DFT results

With r²SCAN, we obtain for yttrium dialuminide (P63/mmc) a mean Bader basin volume (Y) of 17.1 Å³ and a mean Bader basin volume (Al) of 21.8 Å³.
With r²SCAN, we obtain for TlCr4VS8 (Cm) a distance to the next valence band of its spin of 0.23 eV.
With r²SCAN+U shifted to the HSE06 gap, we obtain for F7Fr2KMn2 (I4/mmm) an onset of direct absorption at 1 per μm of 6.31 eV, a calculated onset above band gap of 1.62 eV, an onset of direct absorption at 10 per μm of 7.50 eV, a direct absorption at 589 nm of 0.00 per μm and an efficiency of an ideal solar cell 0.5 μm thick by direct absorption of 0.0 %.
Calculations on Mg4Sn2Bi (P21/m) with r²SCAN yield a plasma frequency of 4.41 eV, a rms Fermi velocity of 6.71 ×10⁵ m/s, a resistivity times mean free path of 18.2 ×10⁻¹⁶ Ω m², a lowest plasma frequency of 3.36 eV, a highest plasma frequency of 4.88 eV and a resistivity times mean free path along best axis of 15.2 ×10⁻¹⁶ Ω m².